According to PBEsol ΔSCF on HSE06 geometries, a Ge atom (bonded to 1 Si at 2.43 Å and 2 Ge at 2.46 to 2.61 Å; 2.0 Å from the defect's centre; 4.9 Å into the Si0.5Ge0.5 from the interface) at a Si vacancy (charge -1; spin moment 1 μB; 3.5 Å into the Si0.5Ge0.5 from the interface) in a stack of pseudomorphic Si0.5Ge0.5 on Si(001) (remark: atoms' shifts narrowly missed their lab check; one small model of the interface; includes a move of the unpaired electrons, which photoemission may not show) has a core-hole screening contribution to the Ge 2p shift with respect to the same atom in the absence of the defect of -0.28 eV.